Computed values

Calculations on a Ga atom (bonded to 4 O at 1.83 to 1.91 Å) in amorphous InGaZnO4 of low density (5.24 g/cm³) (defect-free, quenched sample 1) with HSE06 on r2SCAN geometries (remark: such values missed their lab check; a learned potential made the glass) yield a quadrupole coupling C_Q of ⁷¹Ga of -11.9 MHz.